tetragonal BaTiO3 [P4mm], Zr on Ti's site by r²SCAN (remark: the perfect host is probably unstable at 0 K) => distance from the Zr atom to its nearest neighbour, O (charge 0) 2.04 Å, displacement of the Zr atom from the lattice site (charge 0) 0.07 Å
B-diniobium pentoxide [C2/c], zirconium at the niobium position (Zr$_{\mathrm{Nb}}$) by HSE (remark: this charge state isn't settled) => distance from the Zr atom to its nearest neighbour, O (charge +1) 1.95 Å, displacement of the Zr atom from the lattice site (charge +1) 0.21 Å, distance from the Zr atom to its nearest neighbour, O (charge -1) 1.93 Å, displacement of the Zr atom from the lattice site (charge -1) 0.03 Å
A-type lanthanum sesquioxide, zirconium at the lanthanum position (Zr$_{\mathrm{La}}$) by r²SCAN => distance from the Zr atom to its nearest neighbour, O (charge +1) 2.05 Å, displacement of the Zr atom from the lattice site (charge +1) 0.24 Å, distance from the Zr atom to its nearest neighbour, O (charge -1) 2.06 Å, displacement of the Zr atom from the lattice site (charge -1) 0.49 Å
dysprosium sesquioxide (Dy$_{2}$O$_{3}$) [Ia-3], zirconium at the dysprosium position (Zr$_{\mathrm{Dy}}$), Wyckoff 8a site, 6-fold coordinated by O, mean neighbour distance 2.28 Å by r²SCAN => distance from the Zr atom to its nearest neighbour, O (charge 0) 2.22 Å, displacement of the Zr atom from the lattice site (charge 0) 0.01 Å